Simulation summary

| compound | case | method | remark | segregation energy at the most stable site, relative to the most stable site in bulk Mo (negative = bound) [eV] |
|---|---|---|---|---|
| Sc at the Σ11(332)[1-10] STGB in bcc Mo | boundary loaded with 1.07 solute atoms per nm² | DFT-PBEsol | the same calculation in r2SCAN missed its lab check | -0.48 |